First-principles data

| Compound | Symmetry | Case | Functional | Remark | N(E) within ~0.2 eV of EF [states/eV per atom] |
|---|---|---|---|---|---|
| MoAs2 | C2/m | - | AM05 | - | 0.363 |
| YRu2GeSi | I4mm | +3% biaxial strain in the (001) plane | WC | doubtful: the average over energy may be far from the value at the Fermi level itself, and can even change the other way | 0.468 |